Simulation summary

r²SCAN predicts that Rb4CuSi2O7 in P-1 has an electron density of states mass of 19 m_e, an effective density of conduction states at 300 K of 2.1e+21 per cm³, a distance to the next conduction band of its spin of 1.28 eV, a hole density of states mass of 19 m_e, an effective density of valence states at 300 K of 2e+21 per cm³ and a distance to the next valence band of its spin of 0.82 eV.
r²SCAN+rVV10 predicts that SnTe$_{2}$Se in Cmcm has a permittivity at 633 nm (ε1) of 0.36 and a permittivity at 633 nm (ε2) of 19.
r²SCAN gives PaPt$_{5}$ in F-43m a permittivity at 633 nm (ε1) of -4.5 and a permittivity at 633 nm (ε2) of 40.
r²SCAN+rVV10 gives KCaYCl6 in P-31c an electron effective mass of 4.50 m_e.
r²SCAN gives Sc$_{2}$Mg$_{2}$Pt$_{3}$ in R-3m (remark: metallic, and in good metals electrons carry most of the heat) an electronic thermal conductivity by Wiedemann Franz at 300 K of 46 W/(m K), a bulk over shear modulus of 2.60, a longitudinal sound speed of 4.22 km/s, a transverse sound speed of 2.13 km/s, a mean sound speed of 2.38 km/s, a Debye temperature of 268 K and a minimum lattice thermal conductivity of 0.67 W/(m K).
r²SCAN predicts that Ca$_{2}$Au$_{5}$Ge$_{3}$ in Ibam has a formation energy of -0.47 eV/atom.
r²SCAN+SOC predicts that KCuSe in Cmcm has a valence spin splitting of 0.00 meV, a valence spin splitting coefficient α of 0.00 eV Å, a conduction spin splitting of 0.00 meV and a conduction spin splitting coefficient α of 0.00 eV Å.
HSE06 predicts that RbKSnBr$_{4}$ in I4mm has a theoretical band gap of 1.48 eV.